formula	space group	case	functional	calculated band gap [eV]
defect chalcopyrite ZnAl₂Te₄	-	-	HSE06	2.5
trigonal Ag₂Ga	P3̄m1	spin-restricted	r2SCAN+rVV10	0.0